Q: What does DFT (PBEsol) give for MgBi2O6 (P-31m, no. 162)?
A: The B0 is 104 GPa.

Q: What does r2SCAN meta-GGA give for Ti4RuCo4Ni (P4/mmm, no. 123) (-0.75% biaxial strain in the (001) plane)?
A: The N(E) within ~0.2 eV of EF is 0.899 states/eV per atom, the strain-induced change in total energy is 2.254 meV atom⁻¹ and the mean biaxial stress (tension positive) is -3.178 GPa.

Task: estimate the r2SCAN meta-GGA result for Mg2CdCu4O7 (R3m, no. 160).
Answer: formation enthalpy -1.27 eV/atom

Task: estimate the r2SCAN meta-GGA result for UMn2Sn2 (I4/mmm, no. 139) (remark: not the ground state).
Answer: degree of spin polarisation around EF 53.87 % and maximum atom-resolved spin moment 3.954 Bohr magnetons

Q: What does PET-MAD-S 1.6 (machine-learned potential) give for Al2NbVO8 (Pmma, no. 51) (-1.2% biaxial strain in the (001) plane)?
A: The V/N is 11.5 Å³/atom.

Task: estimate the optB88-vdW result for C2HgN2 (I-42d, no. 122) (+1.5% shear strain between [110] and [001]).
Answer: harmonic mean of the directional hole effective masses 2.157 m_e

Task: estimate the MACE-MPA-0 (machine-learned potential) result for Cd3MnS3Se (Amm2, no. 38) (+1% biaxial strain in the (001) plane).
Answer: V/N 26.2 Å³/atom

Q: What does r2SCAN+D3(BJ) give for NbSn2S6 (C2/m) (+1.5% uniaxial strain along [001])?
A: The V/N is 22.4 Å³/atom.

Task: estimate the rev-vdW-DF2 result for TaMo3Se6Te2 (P-6m2).
Answer: V/N 21.8 Å³/atom

Q: What does r2SCAN meta-GGA give for a 2D sheet of SnGeBi4Se8 (remark: doubtful)?
A: The electron affinity (EA) is 5.67 eV.

Task: estimate the DFT (PBEsol) result for beta-WO3 (Pbcn, no. 60) (+3.6% uniaxial strain along [001]).
Answer: strain-induced change in total energy 2.060 meV atom⁻¹ and σ_uniaxial (tensile > 0) 2.209 GPa

Q: What does DFT (PBEsol) give for CdMg5Se6 (P3m1)?
A: The B0 is 49 GPa.